[r²SCAN ΔSCF on r²SCAN+rVV10 geometries] hydroxylated monoclinic HfO2 (001) facet with 7.6 μ-OH groups per nm², Hf atom (in Cl3Hf; bonded to 3 Cl, and to 3 O of the surface) of the adsorbed product of the step O-H* + HfCl4 → O-HfCl3* + HCl, 0.95 nm⁻² coverage (remark: its lab check passed, but had no case like this; the product may have lower forms; less sure for a transition metal in a compound): Hf 4f7/2 relative binding energy (substrate line set to zero) = 0.55 eV, Hf 4f7/2 BE shift from the substrate line (initial-state part only) = 0.35 eV, relaxation contribution to the Hf 4f7/2 chemical shift with respect to the substrate peak = 0.20 eV